Calculated properties

Formula	Space group	Case	Theory	Remark	Result	measured
6H-BaTiO$_{3}$	-	substitutional Cu impurity at the Ti site (site 1 of 2), 1 in 6	HSE06	doubtful	calculated largest energy gap near the Fermi level 1.694 eV	undoped BaTiO3 (P4mm): band gap 3.05 eV (ceramic, 298 K)
La$_{4}$Cu$_{2}$O	I4/mmm	(100) face, 7.4 Å film	BLYP	doubtful: it includes the strain energy of another functional's geometry	surface energy γ 0.78 J/m²	-
Mg$_{8}$ScPt$_{6}$	R$\bar{3}$	(10$\bar{1}$1) face, 12.3 Å film	HSE06	doubtful: it includes the strain energy of another functional's geometry	surface energy γ 1.20 J/m²	-
PtAu	P4/nmm	neutral Pt-site vacancy, 36-atom cell, Pt-rich	PBEsol	-	formation enthalpy 1.06 eV	-